Cd4MgS5 (I-4m2); r²SCAN; average volume per atom 24.8 Å3/atom
Fe$_{2}$Ga$_{2}$S$_{5}$ (P$\bar{3}$m1, no. 164); PBEsol+SOC (remark: not the ground state); mean density of states in a window of roughly ±0.2 eV centred on E$_{F}$ 0.783 states/eV per atom; maximum atom-resolved spin moment 3.236 μB; maximum absolute site-resolved orbital moment m$_{orb}$ 0.104 μB
Ga$_{4}$TeSe$_{5}$ (P1, no. 1); r²SCAN; electron band mass 0.17 m0
Ni$_{2}$AgCuIn$_{2}$ (P3m1, no. 156), -2% isotropic strain within the (11$\bar{2}$0) plane; HSEsol (remark: doubtful); E(ε) − E(0) 7.604 meV per atom
SnPdTe$_{3}$S (Cm, no. 8); rVV10; mean density of states in a window of roughly ±0.2 eV centred on E$_{F}$ 0.510 states/eV per atom
CrAu$_{2}$Pd (P4/mmm, no. 123); r²SCAN; mass per unit volume 14.17 g cm⁻³; mean distance to the closest neighbouring atom 2.837 Å; a-axis lattice constant 4.013 Å; c 4.019 Å; avg. NN distance at the Au site (12 neighbors) 2.839 Å
AgLa$_{2}$Y (I$\bar{4}$m2, no. 119), lattice fixed to that of MgLa$_{2}$Y; r²SCAN; ρλ along the c-axis 12.67 10⁻¹⁶ Ω m²
HgZn3S3Te (R3m), -1.6% uniaxial strain along [1-100]; r²SCANh+SOC; E(ε) − E(0) 1.617 meV per atom; applied uniaxial stress (σ > 0 for tension) -1.134 GPa
YZnPO (R$\bar{3}$m, no. 166); PET-OMat-S (machine-learned potential); average volume per atom 16.7 Å3/atom
InGa$_{3}$PSb$_{2}$As (Pmm2, no. 25), -3% axial strain in the [001] direction; HSE; theoretical band gap 0.58 eV
ScTi4Cu (P4/mmm); HSE; mean density of states in a window of roughly ±0.2 eV centred on E$_{F}$ 0.412 states/eV per atom
CrB-type ScSi (Cmcm), -2% uniaxial strain along [010]; GAM; average volume per atom 16.5 Å3/atom
Zr2VB4 (Immm); PET-OMAD-S (machine-learned potential) (remark: without LO-TO splitting); highest phonon wavenumber at q = 0 (without LO–TO splitting) 898 cm⁻¹
Pt$_{2}$AgB (P$\bar{3}$m1, no. 164); r²SCAN; frequency of the lowest Γ-point optical mode (negative values denote imaginary frequencies) 95.62 cm⁻¹
Mg$_{2}$TiO$_{4}$ (C2/m, no. 12), lattice fixed to that of Mg$_{2}$HfO$_{4}$; HSE; theoretical band gap 4.21 eV
BaCa$_{2}$MgO (P4/mmm, no. 123); HSE; frequency of the lowest Γ-point optical mode (negative values denote imaginary frequencies) 69.76 cm⁻¹
Ag$_{2}$HgGeS$_{2}$Te$_{2}$ (C2, no. 5); MACE-MPA-0 (machine-learned potential); average volume per atom 28.3 Å3/atom
IrPd$_{2}$Al$_{4}$ (Cmmm, no. 65); GGA-PBEsol; θ$_{D}$ from elastic constants 410.5 K
Mg$_{4}$ZnS$_{3}$Se$_{2}$ (R3m, no. 160), -1% isotropic strain within the (0001) plane; vdW-DF-cx; theoretical E$_{g}$ (direct) 2.304 eV
Zr$_{2}$CoNi (P2$_{1}$/m, no. 11), +0.5% isotropic strain within the (001) plane; r²SCAN+rVV10; mean density of states in a window of roughly ±0.2 eV centred on E$_{F}$ 0.805 states/eV per atom; E(ε) − E(0) 0.392 meV per atom; mean in-plane normal stress in the tension-positive convention 0.743 GPa
Ti$_{3}$C$_{2}$ (R3m, no. 160); GGA-PBEsol; ρλ along the c-axis 33.44 10⁻¹⁶ Ω m²
Co$_{3}$PtNi$_{2}$ (P3m1, no. 156); PET-OMat-S (machine-learned potential); heat of formation 0.04 eV per atom
Fe$_{5}$SiAs (P4/mmm, no. 123), -3% isotropic strain within the (001) plane; GGA-PBEsol; frequency of the lowest Γ-point optical mode (negative values denote imaginary frequencies) 123.3 cm⁻¹
LaLu2Ag (P4mm); optPBE-vdW; mean density of states in a window of roughly ±0.4 eV centred on E$_{F}$ 1.357 states/eV per atom
InAl$_{2}$P$_{2}$As (I$\bar{4}$m2, no. 119), -1.5% isotropic strain within the (110) plane; r²SCAN+D4; average volume per atom 22.3 Å3/atom
La$_{4}$Au$_{2}$Zn$_{3}$Ag$_{3}$ (Fmm2, no. 42); GGA-PBEsol; average volume per atom 22.6 Å3/atom
Sc$_{3}$B$_{4}$ (Immm, no. 71); SG4; heat of formation -0.69 eV per atom
MgZn5S2Te4 (Cm); r²SCAN+rVV10 (remark: doubtful); directionally averaged hole effective mass (harmonic mean) 0.296 m0
Nb4S5Se3 (Cm); LDA (remark: doubtful: it includes the strain energy of another functional's geometry); heat of formation -1.22 eV per atom
Hf$_{3}$TiRh$_{2}$ (P4mm, no. 99), -2.25% isotropic strain within the (001) plane; HSE; mean density of states in a window of roughly ±0.2 eV centred on E$_{F}$ 0.387 states/eV per atom; E(ε) − E(0) 15.51 meV per atom; mean in-plane normal stress in the tension-positive convention -6.220 GPa
B$_{5}$Bi$_{2}$As$_{2}$Sb (R3m, no. 160); revTPSS (remark: doubtful: the gap is so narrow that the bands may be inverted); electron band mass 0.30 m0
YAgNiGe$_{2}$ (I$\bar{4}$m2, no. 119); PET-OMat-S (machine-learned potential); arithmetic mean of the Voigt and Reuss shear moduli 40.95 GPa; Hill-averaged Young's modulus 108.4 GPa; elastic constant C$_{11}$ 141.2 GPa; elastic constant C$_{12}$ 73.01 GPa; elastic constant C$_{13}$ 83.30 GPa; elastic constant C$_{33}$ 166.6 GPa